Compound, Symmetry, Functional, Electron effective mass [mₑ]
BaSrCu4O4, I-4m2, PBEsol, 0.36